Q: What does PBEsol+D3 give for C24H22N2O4 in P-1 (remark: doubtful)?
A: The hole mass (harmonic mean over directions) is 2.909 m_e.

Q: What does HSE06 give for orthorhombic calcium nitride (CaN6) in Fddd, orthorhombic (-3.6% biaxial strain in the (100) plane, other dimensions held)?
A: The mean distance to the nearest neighbour is 1.352 Å, the shortest distance from Ca to its first shell of neighbours is 2.463 Å and the longest distance from Ca to its first shell of neighbours is 2.574 Å.

Task: estimate the HSE06 result for hexagonal scandium cobalt indium germanide (Sc3CoIn3Ge2) in P-62m, hexagonal.
Answer: density of states within about 0.2 eV of the Fermi level 0.255 states/eV per atom

Q: What does PBEsol give for tetragonal IrPtNi3Al5 intermetallic in P4mm, tetragonal (+1.2% biaxial strain in the (001) plane)?
A: The volume is 12.7 Å³/atom.

Q: What does PET-OMat-S (machine-learned potential) give for CoTaMo4 in Cmmm?
A: The formation energy is 0.10 eV/atom.

Q: What does HSE06 give for rhombohedral Mg5SSeTe3 in R3m, rhombohedral (+2.4% uniaxial strain along [1-100], other dimensions held)?
A: The calculated band gap is 2.44 eV.

Task: estimate the PBEsol result for Cr5Ni3 in Cmmm.
Answer: bulk modulus 266 GPa

Q: What does PBEsol+D3 give for trigonal Al6Se5S in P3m1, trigonal (+3% biaxial strain in the (0001) plane)?
A: The mean electron effective mass is 0.49 m_e.